Zr5Te6 in P-3m1, Mg substituting for Zr (site 1 of 4), 1 in 15 | DFT-PBEsol | ΔE_sub: 1.9 eV
cadmium tin phosphide chalcopyrite, Pd_Sn center, on 1 of 8 sublattice sites | r2SCAN+rVV10 | ΔE_sub: 1.6 eV
tetragonal Sn3Si5Ge8 in I-4, #82, In_Si center (site 2 of 3), on 1 of 10 sublattice sites | DFT (LDA) (remark: doubtful: it includes the strain energy of another functional's geometry) | ΔE_sub: 0.4 eV
tetragonal MnTaTi2 in P4/mmm, #123, Zr_Ti center, on 1 of 16 sublattice sites | r2SCAN+SOC (remark: doubtful: it includes the strain energy of another functional's geometry) | ΔE_sub: 0.6 eV
tetragonal BiBa4Se2 in I41/amd, #141, La_Ba center, on 1 of 16 sublattice sites | r2SCAN+D3(BJ)-ATM | ΔE_sub: 0.8 eV
tetragonal RuSrSi3 in I4mm, #107, As_Si center (4-fold site), on 1 of 27 sublattice sites | r2SCAN+D3(BJ)-ATM | ΔE_sub: -0.3 eV
trigonal Ni2HfAs2 in P-3m1, #164, Cu_Ni center, on 1 of 12 sublattice sites | MACE-MPA-0 (machine-learned potential) | ΔE_sub: 0.6 eV
tetragonal AlCuPt2 in P4/mmm, #123, Si_Al center, on 1 of 8 sublattice sites | r2SCAN+SOC (remark: doubtful: it includes the strain energy of another functional's geometry) | ΔE_sub: 1.3 eV
orthorhombic GaV4C2 in Cmcm, #63, In_Ga center, on 1 of 6 sublattice sites | DFT (LDA) (remark: doubtful: it includes the strain energy of another functional's geometry) | ΔE_sub: 1.6 eV
alpha-boron, Pt_B center (7-fold site), on 1 of 48 sublattice sites | PET-OMat-S (machine-learned potential) | ΔE_sub: 2.9 eV
trigonal Nb3S4 in P-3m1, #164, Zr_Nb center (site 1 of 2), on 1 of 12 sublattice sites | DFT (LDA) (remark: doubtful: it includes the strain energy of another functional's geometry) | ΔE_sub: -1.4 eV
α-AuTi, Zn_Ti center, on 1 of 16 sublattice sites | MACE-MPA-0 (machine-learned potential) | ΔE_sub: 0.9 eV